{"formula": "RbLiS (rubidium lithium sulfide)", "sg": "P4/nmm, No. 129", "xc": "r2SCAN", "in-plane electron effective mass m*ab [m0]": 0.40, "me* along c [m0]": 0.31}
{"formula": "BiMn6O8(PO4)", "sg": "F-43m", "xc": "r2SCAN+U", "ε2 at 3 eV excluding the intraband (Drude) term": 2.4, "ε2 at 5 eV excluding the intraband (Drude) term": 3.1}
{"formula": "FeSbS", "sg": "Pbca, No. 61", "xc": "r2SCAN", "Fe 3d orbital occupancy per atom": 7.0, "occupied Fe 3d band center relative to the valence band maximum [eV]": -1.51, "Sb 5s orbital occupancy per atom": 1.7, "occupied Sb 5s band center relative to the valence band maximum [eV]": -9.15, "Sb 5p orbital occupancy per atom": 3.1, "occupied Sb 5p band center relative to the valence band maximum [eV]": -3.41}
{"formula": "BaAg6Ge2 (barium silver germanide)", "sg": "P4/mmm, No. 123", "xc": "r2SCAN", "Ba 5d partial density of states at the Fermi level per eV per Ba atom": 0.36, "Ag 4d partial density of states at the Fermi level per eV per Ag atom": 0.051, "Ge 4s partial density of states at the Fermi level per eV per Ge atom": 0.064, "Ge 4p partial density of states at the Fermi level per eV per Ge atom": 0.47}